According to ωB97M-V//ωB97X-D3(BJ), gaseous Re(N(CH3)2)Cl4 has a ground-state multiplicity of 3.
According to ωB97M-V//ωB97X-D3(BJ), gaseous Mo(PH2)Cl4 has a ground-state multiplicity of 2.